{"formula": "Zr4Ru3Ir intermetallic", "sg": "Pmmm", "xc": "r²SCAN", "PDOS(E_F) of zirconium 4d orbitals per eV per atom of Zr": 0.35, "PDOS(E_F) of ruthenium 4d orbitals per eV per atom of Ru": 0.49, "PDOS(E_F) of iridium 5d orbitals per eV per atom of Ir": 0.49}
{"formula": "SrCaZn2 intermetallic", "sg": "R3m", "xc": "r²SCAN", "G [GPa]": 10.5, "Young's modulus [GPa]": 27.3, "Poisson's ratio σ": 0.30, "calculated density [g/cm^3]": 3.39, "incompressibility K [GPa]": 20.2, "A^U": 1.6}
{"formula": "TaNb2W5 intermetallic", "sg": "I4/mmm", "xc": "r²SCAN", "width of the energy range where the principal components of Re ε differ in sign [eV]": 0.00, "mean imaginary dielectric constant ε₂ due to interband transitions at wavelengths of 800 to 2500 nm": 30}
{"formula": "Y4TeSeS2", "sg": "P2/m", "xc": "r²SCAN", "avg. Bader vol. (Y) [Å^3]": 16.1, "avg. Bader vol. (Te) [Å^3]": 38.4, "avg. Bader vol. (Se) [Å^3]": 32.7, "avg. Bader vol. (S) [Å^3]": 27.6}
{"formula": "Bi5In2O12 (bismuth indium oxide)", "sg": "C2/m", "xc": "r²SCAN", "PDOS(E_F) of bismuth 6s orbitals per eV per atom of Bi": 0.16, "PDOS(E_F) of bismuth 6p orbitals per eV per atom of Bi": 0.028, "PDOS(E_F) of indium 5s orbitals per eV per atom of In": 0.00, "PDOS(E_F) of indium 5p orbitals per eV per atom of In": 0.005, "PDOS(E_F) of oxygen 2p orbitals per eV per atom of O": 0.26}
{"formula": "C13H8CuF3N2Se", "sg": "C2/m", "xc": "HSE", "theoretical E_g [eV]": 1.83}
{"formula": "PbTcO4 (lead technetium oxide)", "sg": "P2_1/c", "xc": "r²SCAN", "6s orbital population per Pb atom (occupied states)": 1.8, "occupied Pb 6s band center relative to the Fermi level [eV]": -7.27, "6p orbital population per Pb atom (occupied states)": 0.8, "occupied Pb 6p band center relative to the Fermi level [eV]": -5.55, "4d orbital population per Tc atom (occupied states)": 4.4, "occupied Tc 4d band center relative to the Fermi level [eV]": -6.27}
{"formula": "Sr2NiPaO6 (strontium nickel protactinium oxide)", "sg": "C2/m", "xc": "r²SCAN+U", "3d orbital population per Ni atom (occupied states)": 8.0, "occupied Ni 3d band center relative to the valence band maximum [eV]": -3.65, "6d orbital population per Pa atom (occupied states)": 1.7, "occupied Pa 6d band center relative to the valence band maximum [eV]": -3.63, "5f orbital population per Pa atom (occupied states)": 1.6, "occupied Pa 5f band center relative to the valence band maximum [eV]": -2.40}